Computed values

With HISS, we obtain for rhombohedral Hg2Zn3SeTe4 [R3m] a calculated energy gap of 0.79 eV.
Calculations on monoclinic Ru6Al4SiGe [C2/m] with WC yield an average DOS within approximately ±0.4 eV of the Fermi level of 0.569 states/eV per atom.
With r2SCAN+rVV10, we obtain for the (100) facet of monoclinic Ga2Al3O8 [C2/m] (13.5 Å film) an average DOS within approximately ±0.2 eV of the Fermi level of 0.546 states/eV per atom.
With AM05, we obtain for the (110) surface of Co5Pd [P4/mmm] (7.2 Å film) a total magnetic moment per atom of 1.50 μB per atom.
With r2SCAN+D3(BJ), we obtain for a neutral interstitial Li atom (Li_i) in monoclinic VB2F8 [C2/m] (33-atom cell) a net spin magnetization integrated over the cell of 10 μB and a max. atomic spin moment ms of 2.738 μB.
Calculations on I substituting for Te (I_Te) (site 2 of 2) in a sheet of Mo5S7SeTe2 (25% I) with DFT-HSE06 (remark: doubtful) yield an E_vac − EF of 4.40 eV.
With DFT-HSE06, we obtain for Cl substituting for O (Cl_O) in tetragonal BaSr3Sb2O [I4mm] (1 in 5) a ΔE_sub of 2.77 eV.
Calculations on a neutral missing Al atom (v_Al) (12-fold site) in G-phase Ti6Ni7Al16 (29-atom cell) with DFT-HSE06 yield an average DOS within approximately ±0.4 eV of the Fermi level of 0.272 states/eV per atom.
Calculations on the (110) surface of TaAu5 [P4/mmm] (6.2 Å film) with DFT-PBEsol yield a surface formation energy of 1.51 J/m2.
With optB88-vdW, we obtain for the (10-10) surface of Ca3RhGa3Ge2 [P-62m] (5.9 Å film) an E_vac − EF of 2.96 eV.
With DFT-HSE06, we obtain for NdCu2In [Fm-3m] a total magnetic moment per atom of 0.76 μB per atom.
Calculations on the (101) facet of tetragonal LaIrSbO [P4/nmm] (7.6 Å film) with DFT-PBEsol yield an average DOS within approximately ±0.2 eV of the Fermi level of 0.236 states/eV per atom.